| compound | symmetry | case | functional | remark | work function Φ [eV] |
|---|---|---|---|---|---|
| PtCuAl4 | C2/m | (100) surface, 6.7 Å film | r2SCAN+D3(BJ)-ATM | - | 4.32 |
| tetragonal MgNbZn2(110) surface | No. 123 | 6.2 Å film | mBEEF | doubtful | 4.00 |
| rhombohedral BaSrPdGa(11-20) surface | No. 160 | 4.4 Å film | MVS | - | 2.57 |
| VPt3 | - | (001) film, about 9 Å thick ({0001} on the underlying hexagonal axes), with Rh for the outermost Pt | r²SCAN | - | 5.13 |
| RhPt3In | Cmcm | (001) surface, 3.9 Å film | HSE | - | 5.01 |
| TiFe2Rh | - | (110) film, about 8 Å thick, with Co for the outermost Fe | GGA-PBEsol | - | 4.48 |
| Sc4PdCu2Ga | R-3m | (10-10) surface, 4.0 Å film | HSE | - | 3.25 |
| PtAl4Ge | P4/mmm | (101) surface, 13.8 Å film | GGA-PBEsol | - | 4.03 |
| tetragonal SrMgAg(100) surface | No. 129 | 9.1 Å film | GGA-PBEsol | - | 3.04 |
| tetragonal MgLaGa2Al(100) surface | No. 119 | 10.8 Å film | v2-sregTM | - | 3.91 |
| MoPt3Cu2 | P4/mmm | (101) surface, 5.3 Å film | r2SCAN+SOC | - | 5.24 |
| K2NiF4-type Sr2CrO4(001) surface | - | 6.3 Å film | r²SCAN | - | 3.08 |